Compound	Symmetry	System	Method	Remark	Mean electron mass [electron masses]	measured
C28H24N2O4S4	P-1, No. 2	at 1 GPa	rVV10	doubtful: the cell isn't fully relaxed	1.83	-
Rb2CaMgSb2	P-4m2, No. 115	+1% uniaxial strain along [001]	r2SCAN	-	0.19	-
MgCu2SiSe4	Pmn2_1, No. 31	+4.5% biaxial strain in the (010) plane	r2SCAN	-	0.15	-
Ga2Al5Sb7	R3m	+2% biaxial strain in the (0001) plane, other dimensions held	r2SCAN	-	0.10	-
Tl2SCl4Br2	I4/mmm, No. 139	-	GLLB-SC	-	0.66	-
SiC	P3m1	-	mBJ	-	0.39	SiC (phase not stated): electron mass 0.6 m_e
C8H6IN	P-1, No. 2	-	r²SCAN+D3(BJ)	-	2.71	-
GaAl3P2Sb2	Amm2, No. 38	-3% uniaxial strain along [001]	r²SCAN+D3(BJ)	-	0.21	-
C14H14I6Sn	Cc, No. 9	at 3 GPa	SG4	doubtful: the gap is so narrow that the bands may be inverted	0.25	-
gold(I) cyanide	P6mm, No. 183	-	r2SCAN	-	0.27	-
CH3Cl	P2_1/c, No. 14	-	rev-vdW-DF2	doubtful: the cells may differ in a second way, such as a distortion that only some of them made, so their differences needn't come from the stated change	1.66	-
HfZrGe2O8	P-42m	-	WC	-	0.25	-
Zr3Pt4P4	I-42m, No. 121	-	r2SCAN	-	0.25	-
Li2InAlS2TeSe	P1, No. 1	-	r2SCAN	-	0.37	-
Mg2Al2Se5	P-3m1, No. 164	-	LDA	-	0.18	-
GaAl4As5	I-4m2	-	SCAN	doubtful	0.32	-
Ba2CrNbO6	Fm-3m	+1.6% uniaxial strain along [111]	WC	not the ground state	0.56	-
Be2Zn5S7	R3m	+2% biaxial strain in the (0001) plane	PBEsol+D4	-	0.23	-
elpasolite Cs2KCrF6	-	-	r2SCAN	-	2.79	-
LiLa2O3H	Immm, No. 71	+3% shear strain between [100] and [010]	HSE06	-	0.58	-
C4OS5	Pc, No. 7	-	r²SCAN+D4	-	1.54	-
Hf2Sn2SSe7	P3m1, No. 156	-	r²SCAN+rVV10	-	0.43	-
CaBaP2Te3Se3	P1, No. 1	-	LDA	doubtful: it relaxed to a cell whose proportions differ from the given one's by over 8%	0.52	-
Ga2STe2	Imm2, No. 44	+1.5% biaxial strain in the (100) plane, other dimensions held	HLE17	-	0.26	-